Calculated properties

| compound | space group | system | method | remark | result |
|---|---|---|---|---|---|
| K₂ClBr | No. 123 | - | r²SCANh | - | volume 33.6 Å³ per atom |
| B₃As₂Sb | No. 156 | -1.5% (101̄0) biaxial strain | GW (G0W0 from r²SCAN) | - | theoretical band gap 1.19 eV |
| YGaN₂ | No. 115 | - | PET-OMAD-S (machine-learned potential) | - | volume 14.4 Å³ per atom |
| GaAl₄N₂P₃ | No. 119 | biaxially strained by +1.6% in the (001) plane, cell otherwise fixed | PET-OMat-S (machine-learned potential) | without LO-TO splitting | top optical phonon 557 cm⁻¹ |